a-Ni60Al15O25, melt-quenched, begun with parallel moments by DFT-PBEsol (remark: its elements have begun to separate, so it may depend on the cell's size; a learned potential made the glass) -> average absolute local moment 0.37 μ_B, peak magnitude of the atomic magnetic moments 0.88 μ_B
Al3Ti (space group No. 139), randomly distributed substitutional Ti on Al sites, D022 structure, 3.1 per 100 lattice sites, or 4% of the Al sites, begun with parallel moments by DFT-PBEsol (remark: relaxed without spin) -> average local moment magnitude 0.00 μ_B, highest absolute value of the atom-resolved magnetic moments mi 0.04 μ_B
Co (space group No. 194), random distribution of interstitial boron, 6.2 per 100 lattice sites, begun with parallel moments by DFT-PBEsol (remark: many defects may have changed form on relaxing; not fully relaxed) -> average local moment magnitude 1.41 μ_B, highest absolute value of the atom-resolved magnetic moments mi 1.68 μ_B
amorphous CoSi, melt-quenched, begun with parallel moments by LDA on PBEsol geometries (remark: a learned potential made the glass) -> average absolute local moment 0.00 μ_B, peak magnitude of the atomic magnetic moments 0.01 μ_B